ZrIn3 in I4/mmm, (100) surface, 4.2 Å film
functional: CHGNet 0.3.0 (machine-learned potential)
surface energy γ: 0.50 J m⁻²

LiCN in Pnma, No. 62, Mg substitutional on Li, substitution level 1/16
functional: r²SCAN
M$_{tot}$ per cell: 1 μB
highest spin moment of any atom: 0.053 μB

TaPt$_2$ in Immm, No. 71, (110)-oriented surface, 11.4 Å thick
functional: BLYP
near-Fermi-level density of states (DOS, window half-width ≈ 0.2 eV): 0.498 states/eV per atom

La$_3$NiInS$_7$ in P6$_3$, No. 173, Cl substitutional on S (site 1 of 3), substitution level 1/14
functional: GAM
remark: not the ground state
M$_{tot}$ per cell: 3 μB
highest spin moment of any atom: 1.068 μB

Zr$_6$FeAl$_2$ in P-62m, No. 189, neutral antisite Al on the Zr sublattice (14-fold site), 27 atoms per supercell
functional: PBEsol
near-Fermi-level density of states (DOS, window half-width ≈ 0.4 eV): 0.999 states/eV per atom

rock-salt PbS, Ge substitutional on S, substitution level 1/16
functional: rVV10
remark: doubtful
M$_{tot}$ per cell: 0.250 μB
highest spin moment of any atom: 0.082 μB

Y6PSe3S2 in C2/m
functional: LDA
remark: doubtful: it includes the strain energy of another functional's geometry
enthalpy of formation: -2.06 eV/atom

ScPd4Au5 in P-1, (001) surface, 18.2 Å film
functional: r²SCAN
work function Φ: 4.86 eV

YPd$_8$Cu$_4$ in C2/m, No. 12, neutral Pd vacancy (14-fold site), relative to the pure elements, supercell of 26 atoms
functional: HSE06
remark: doubtful: it includes the strain energy of another functional's geometry
defect formation energy: 1.50 eV

Bi$_3$Sb$_5$P$_6$Se$_2$ in Cm, No. 8
functional: HSE06
remark: doubtful: it relaxed to a cell whose proportions differ from the given one's by over 8%
enthalpy of formation: 0.08 eV/atom

Sc$_3$Sb$_2$Te in P6$_3$/mmc, No. 194, neutral Te vacancy, relative to the pure elements, supercell of 48 atoms
functional: r²SCAN
defect formation energy: 4.33 eV

Hf$_5$MoRu$_4$ in P4/mmm, No. 123
functional: PBEsol
atomic volume: 16.8 Å³ per atom

Li$_2$AgAsSe$_4$ in I-42m, No. 121
functional: HSE06
hole effective mass (harmonic mean over directions): 1.142 m₀

Ca$_2$Pd$_3$AuGa$_4$ in C222, No. 21, Sn substitutional on Ga (site 2 of 3), substitution level 1/12
functional: OFR2
remark: doubtful: it includes the strain energy of another functional's geometry
energy of substitution: 0.21 eV

PtNiCu$_2$ in I4/mmm, No. 139, Co substitutional on Ni, substitution level 1/8
functional: r²SCAN
near-Fermi-level density of states (DOS, window half-width ≈ 0.4 eV): 1.004 states/eV per atom
highest spin moment of any atom: 2.286 μB

stannite-type copper zinc germanium sulfide, Ti_{Zn}, 1 in 5
functional: HISS
remark: doubtful
computed largest E$_g$ near the Fermi energy: 1.484 eV
experiment: undoped Cu2ZnGeS4 (stannite, I-42m): band gap = 2.25 eV (300 K, direct)

RuP3 in P-1
functional: PET-MAD-S 1.6+D3(BJ) (machine-learned potential)
enthalpy of formation: -0.63 eV/atom

Sr2CuO2ClI in I4mm
functional: PBEsol
enthalpy of formation: -2.02 eV/atom

Y$_2$FeCo$_3$Si$_4$ in P-4m2, No. 115, neutral Co vacancy (site 3 of 3), 40 atoms per supercell
functional: optB86b-vdW
near-Fermi-level density of states (DOS, window half-width ≈ 0.4 eV): 0.604 states/eV per atom

ZrNi$_2$Si$_2$ in I4/mmm, No. 139, Co substitutional on Ni, substitution level 1/10
functional: r²SCAN
near-Fermi-level density of states (DOS, window half-width ≈ 0.4 eV): 0.526 states/eV per atom
spin polarization near E$_F$: -6.77 %
M$_{tot}$ per cell: 2.023 μB
highest spin moment of any atom: 1.134 μB

CdHgZnS$_3$ in C2, No. 5
functional: HSE06@PBE
computed electronic band gap: 1.57 eV

Nb12Al13Co in P2/m, far pair
functional: BEEF-vdW
remark: doubtful: it includes the strain energy of another functional's geometry
pair binding energy (negative = bound): 0.190 eV

NbWO$_5$ in P4/nmm, No. 129
functional: r²SCAN
theoretical density: 5.977 g cm⁻³

α-Y$_2$Si$_2$O$_7$, neutral O vacancy (site 10 of 14), 44 atoms per supercell
functional: PBE0
computed largest E$_g$ near the Fermi energy: 5.532 eV
computed E$_{gap}$ (HOMO-LUMO): 5.532 eV